Compound  Symmetry  Theory  Result
La2GeAt2  R-3m  HSE06  theoretical smallest direct gap 0.74 eV; theoretical electronic band gap E_g with SOC included 0.37 eV; theoretical E_g^dir (with SOC) 0.64 eV
Rb3TlSe2O8  P-3m1  HSE06  theoretical smallest direct gap 5.40 eV; theoretical electronic band gap E_g with SOC included 4.68 eV; theoretical E_g^dir (with SOC) 5.24 eV
C14H9Cl2NO5  P-1  HSE06  theoretical smallest direct gap 3.37 eV; theoretical electronic band gap E_g with SOC included 3.36 eV
RbGdW2O8  C2/c  HSE06  theoretical smallest direct gap 5.20 eV; theoretical electronic band gap E_g with SOC included 5.17 eV
KTlI2  R-3m  r2SCAN+rVV10  theoretical smallest direct gap 3.36 eV; theoretical electronic band gap E_g with SOC included 2.98 eV
CrLiRbO4  P6_3  HSE06  theoretical smallest direct gap 4.48 eV; theoretical electronic band gap E_g with SOC included 4.41 eV
PuCaCl6  R-3  HSE06  theoretical smallest direct gap 2.81 eV
CdKBr2F  P2_1/m  HSE06  theoretical smallest direct gap 4.62 eV; theoretical electronic band gap E_g with SOC included 4.39 eV